First-principles data

Q: What does ωB97M(2) with measured sublimation enthalpies give for the reaction MoOCl4(g) + 3 HCOOH(g) → Mo(s) + 3 CO2(g) + 4 HCl(g) + H2O(g) (remark: the same calculation in ωB97M-V missed its lab check)?
A: The enthalpy of reaction at 298 K is -0.85 eV.

Q: What does ωB97M(2) with measured sublimation enthalpies give for the reaction 2 WOF4(g) + B2H6(g) → W(s) + WO2F2(g) + 2 BF3(g) + 3 H2(g) (remark: the same calculation in ωB97M-V missed its lab check)?
A: The enthalpy of reaction at 298 K is -3.66 eV.

Task: estimate the CCSD(T) with measured sublimation enthalpies result for the reaction Ni(CH2CHCH2)Cp(g) → Ni(s) + CpH(g) + 1/2 CH2CHCHCH2(g) + 1/2 C2H2(g).
Answer: enthalpy of reaction at 298 K 1.09 eV

Task: estimate the ωB97M-V with measured sublimation enthalpies and rev-vdW-DF2's formation energy of the solid result for the reaction Mo(C6H6)2(g) + 2 SiH3N(CH3)2(g) → MoSi2(s) + C6H6(g) + 2 CH3NCH2(g) + 3 C2H2(g) + 4 H2(g) (remark: this method missed its lab check).
Answer: enthalpy of reaction at 298 K 5.48 eV

Task: estimate the ωB97M-V with measured sublimation enthalpies result for the reaction Ru(PhEt)(chd)(g) → Ru(s) + PhEt(g) + chd(g) (PhEt: ethylbenzene, chd: 1,3-cyclohexadiene) (remark: this method missed its lab check).
Answer: enthalpy of reaction at 298 K -1.12 eV